First-principles data

formula, space group, functional, average volume per atom [A^3/atom]
monoclinic Cu2S3SeSiZn, "Cm, no. 8", DFT (r2SCAN), 18.6